Computed values

Crystal, Space group, Method, Remark, Result
rhombohedral Hg6Ti2VS6, "R-3, rhombohedral", DFT-r2SCAN, with spin-orbit coupling, energy above competing phases 59 meV/atom
Ni2Pd2Cu, I4/mmm, DFT-r2SCAN, -, energy above competing phases 37 meV/atom; states at Fermi level 0.65 per eV per atom
LaCu2InO5, P1, DFT-r2SCAN, -, energy above competing phases 50 meV/atom
rhombohedral Ca2Mg3CdNiS7, "R3m, rhombohedral", DFT-r2SCAN, -, energy above competing phases 71 meV/atom
LiCa2Mn2P3, Cmcm, DFT-r2SCAN, -, energy above competing phases 68 meV/atom
tetragonal Co2Pd3Zn4, "I4/mmm, tetragonal", DFT-r2SCAN, -, energy above competing phases 31 meV/atom; states at Fermi level 0.38 per eV per atom
TiTaMn6, Pmm2, DFT-r2SCAN, -, energy above competing phases 67 meV/atom; states at Fermi level 0.40 per eV per atom
triclinic Fe10V9O30, "P1, triclinic", r2SCAN+U, -, energy above competing phases 38 meV/atom
orthorhombic Al2N, "Pmn21, orthorhombic", DFT-r2SCAN, -, energy above competing phases 49 meV/atom
orthorhombic MnPdPt, "Pmmm, orthorhombic", DFT-r2SCAN, -, energy above competing phases 8 meV/atom; states at Fermi level 0.41 per eV per atom
triclinic Hf3Te5, "P-1, triclinic", r2SCAN+rVV10, -, energy above competing phases -2 meV/atom; states at Fermi level 0.36 per eV per atom
triclinic AuTaSbS5, "P-1, triclinic", r2SCAN+rVV10, -, energy above competing phases 63 meV/atom; cohesive energy 4.32 eV/atom
Fe3CoAl4, P4/mmm, DFT-r2SCAN, -, energy above competing phases 15 meV/atom; cohesive energy 4.44 eV/atom; states at Fermi level 0.23 per eV per atom
NiB8, P-1, DFT-r2SCAN, -, energy above competing phases 52 meV/atom
FeF5, I41md, r2SCAN+U, -, energy above competing phases 26 meV/atom
Zr8NbPb3C6, P63/mcm, DFT-r2SCAN, -, energy above competing phases 26 meV/atom; cohesive energy 6.72 eV/atom; states at Fermi level 0.23 per eV per atom
SnGeS3, P21/m, rev-vdW-DF2, -, energy above competing phases 38 meV/atom
MoPdAg2, P2/m, DFT-r2SCAN, -, energy above competing phases 33 meV/atom; cohesive energy 3.89 eV/atom; states at Fermi level 0.37 per eV per atom
trigonal Cu3FeGaRh3O9, "P3m1, trigonal", r2SCAN+U+rVV10, -, energy above competing phases 30 meV/atom
monoclinic SrScZrAs3, "P21/m, monoclinic", DFT-r2SCAN, -, energy above competing phases 27 meV/atom; states at Fermi level 0.14 per eV per atom
cubic Pb3Ni3O11, "Pn-3, cubic", DFT-r2SCAN, -, energy above competing phases 67 meV/atom; states at Fermi level 0.39 per eV per atom
tetragonal BeTiN2, "P-4m2, tetragonal", r2SCAN+rVV10, -, energy above competing phases 173 meV/atom
tetragonal rubidium lead trichloride (RbPbCl3), "I4mm, tetragonal", r2SCAN+rVV10, -, energy above competing phases 156 meV/atom
orthorhombic HfAl4GeSb, "Amm2, orthorhombic", DFT-r2SCAN, -, energy above competing phases 58 meV/atom; states at Fermi level 0.23 per eV per atom
monoclinic Ga2SiO3, "P21, monoclinic", DFT-r2SCAN, -, energy above competing phases 80 meV/atom; cohesive energy 5.16 eV/atom
monoclinic Cd3InCr8AsSe3S12, "Pm, monoclinic", DFT-r2SCAN, -, energy above competing phases 25 meV/atom
β-bismuth ferrite, -, DFT-HSE06, with spin-orbit coupling, energy above competing phases 73 meV/atom
orthorhombic ordered YFe2Sn0.5Ge1.5, "Amm2, orthorhombic", DFT-r2SCAN, -, energy above competing phases 65 meV/atom; states at Fermi level 0.46 per eV per atom
monoclinic CaRuSb2Te6, "P2/m, monoclinic", DFT-r2SCAN, -, energy above competing phases 48 meV/atom; cohesive energy 3.23 eV/atom
monoclinic Zn3InSi, "Pm, monoclinic", DFT-r2SCAN, -, energy above competing phases 48 meV/atom; states at Fermi level 0.28 per eV per atom
hexagonal Ti3Mo2C3N2, "P63/mmc, hexagonal", DFT-r2SCAN, -, energy above competing phases 2 meV/atom
tetragonal Co19NiAl15, "I4, tetragonal", DFT-r2SCAN, -, energy above competing phases 50 meV/atom; states at Fermi level 0.40 per eV per atom